otherwise H-covered Si(110), reaction GeCl4(g) → GeCl3* + Cl* (dissociative adsorption) at two bonded surface atoms (bare Si and bare Si), 1.25 nm² cell by HSE06-D3(BJ)//r2SCAN+rVV10 (remark: r2SCAN+rVV10 missed its lab check on barriers) => activation barrier relative to the adsorbed state 0.14 eV, TS energy vs. separated reactants -0.41 eV, E$_{a}$,rev 2.74 eV, ΔE‡_overall, largest rise from any state to a subsequent one 0.14 eV
gaseous Mo(cod), name: (1,5-cyclooctadiene)molybdenum by r2SCAN-D4//ωB97X-D3(BJ) (remark: not checked against measurements) => VIE 6.36 eV, E(neutral) − E(anion) with both at the neutral equilibrium geometry 0.48 eV
monoclinic HfO$_{2}$ of space group P21/c doped with La (6.25% of cation sites) and Sc (6.25% of cation sites), compensated by vacancies on 3.12% of O sites, fully relaxed, single Hf$_{28}$La$_{2}$Sc$_{2}$O$_{62}$ SQS by r2SCAN+rVV10 => average QTAIM atomic charge of La 2.15 e, average QTAIM atomic charge of Hf 2.71 e, average QTAIM atomic charge of Sc 2.11 e, average QTAIM atomic charge of O -1.36 e
α-cristobalite SiO2(101) with 4.9 single silanols per nm², reaction O-Hf(C5H5)(NMe2)2* + iPrOH → O-Hf(C5H5)(NMe2)(OiPr)* + HNMe2 (co-reactant's ligand exchange; following O-H* + HfCp(NMe2)3 → O-Hf(C5H5)(NMe2)2* + HNMe2; the grafted Hf is bonded to one O of the surface), 1.63 nm² cell by transition-state theory on r2SCAN+rVV10 (remark: this method missed its lab check on barriers; a higher saddle may lie on the way; a lower path may exist) => log10 of the rate coefficient in s⁻¹ for crossing the barrier out of the adsorbed state at 100 °C 2.5, log10 of the rate coefficient in s⁻¹ for crossing the barrier out of the adsorbed state at 200 °C 4.7, log10 of the rate coefficient in s⁻¹ for crossing the barrier out of the adsorbed state at 300 °C 6.2, log10 of the rate coefficient in s⁻¹ for crossing the barrier out of the adsorbed state at 400 °C 7.2
YCd3 (Fm-3m) by RPBE + Boltzmann transport with electron-phonon scattering (remark: the same calculation in r2SCAN missed its lab check) => phonon-limited electrical resistivity at 295 K 16.5 micro-ohm cm, electron mean free path at 295 K, ρλ/ρ$_{ph}$ 9.58 nm
AlN(0001), with NH2 on three in four of the top Al atoms and NH3 on the rest, reaction N-H* + MoO2(acac)2 → N-MoO2(acac)* + Hacac (MoO2(acac)2 = bis(acetylacetonato)dioxomolybdenum), 1.00 nm² cell by r2SCAN+rVV10 (remark: this method missed its lab check on barriers; a higher saddle may lie on the way; an unconfirmed saddle; crowded by its periodic images; the polar slab has an unscreened field) => activation energy from the adsorbed state 1.93 eV
silylation channel of the gas-phase GeCl$_{4}$ + SiHCl$_{3}$ reaction leading to GeCl$_{3}$SiCl$_{3}$ + HCl by transition-state theory with Eckart tunneling on ωB97M-V//ωB97X-D3(BJ) (remark: not checked against measurements) => log10 per-collision reaction probability (HPL, 100 °C) -42.4, log10 per-collision reaction probability (HPL, 200 °C) -34.6, log10 per-collision reaction probability (HPL, 300 °C) -29.4, log10 per-collision reaction probability (HPL, 400 °C) -25.7
clean ($\bar{1}$11)-oriented monoclinic HfO$_{2}$ surface, C atom (in C4H12NSi; bonded to 3 H and N; one of 2 alike) of reacted SiMe2(NMe2)2 (split into C4H12NSi (on Hf and O) and C2H6N (on Hf)), at a coverage of 0.76/nm² by r2SCAN ΔSCF on r2SCAN+rVV10 geometries (remark: its lab check passed, but had no case like this; other products may be lower) => carbon 1s ionisation energy referred to the adsorbate-free surface's vacuum level after calibration against a single measured line 291.29 eV
a-InGaZnO (In:Ga:Zn = 4:2:3) with one O atom replaced by Cl, O site coordinated by one Ga (1.82 Å), two Zn (1.97, 2.02 Å) and one In (2.26 Å) in the pristine host by HSE06 (relaxed in HSE06) (remark: a learned potential made the glass; not checked against measurements; one site in one model; includes a lasting rearrangement of the glass) => (+1/-1) defect level below the bottom of the conduction band -0.73 eV
the reaction BHCl2* → BCl2* + H* on W(110) by rev-vdW-DF2 => B-H bond length in the transition state (breaking bond) 1.90 angstrom, imaginary frequency of the transition state (magnitude, rigid slab) 803 cm^-1, transition-state net Bader charge of the adsorbate -1.01 e, zero-point energy contribution to the forward activation barrier -0.12 eV
gas-phase reaction TaCl4(NiPr2) → TaCl4 + NiPr2 by ωB97M-V//PBE0-D3(BJ) (remark: not checked against measurements) => bond dissociation enthalpy at 298 K 297.2 kJ/mol, Gibbs free energy of reaction at 298 K and 1 bar 237 kJ/mol, Gibbs free energy of reaction at 500 K and 1 bar 196 kJ/mol, Gibbs free energy of reaction at 700 K and 1 bar 156 kJ/mol
gas-phase dissociation VO(OiPr) → V(OiPr) + O by ωB97M-V//ωB97X-D3(BJ) (remark: not checked against measurements; unsure, as CCSD(T) disagrees) => D_0 6.36 eV
SiMe4 adsorbed on fluorinated α-Al2O3(0001), with 15.3 bridging F per nm², molecular adsorption, coverage 0.73 nm⁻² by r2SCAN+rVV10 => adsorbate charge state from Bader charge analysis (net charge, electron gain negative) 0.02 e, adsorption-induced vacuum level shift 0.03 eV
Σ21(541) STGB (tilt axis [$\bar{1}$11]) in fcc-Rh by r²SCAN (remark: a lower structure may exist) => site-to-nucleus distance of the largest interstitial site 2.16 angstrom
perovskite SrTiO$_{3}$ supercell of 8 formula units with 1 Ti replaced by Ca and 1 O removed, energetically preferred among sampled configurations, mechanically free, P1 structure by r2SCAN+rVV10 (remark: not checked against measurements) => computed bandgap 2.41 eV
reaction Ru(cymene)* + O* → Ru(cyclo[C(C(CH3)2)CHCHC(CH3)CHCH])* + OH* on Ru(10-11), cymene: p-cymene by RPBE//rev-vdW-DF2 (remark: this method puts whole depositions too far uphill) => reaction energy with each species adsorbed separately 0.78 eV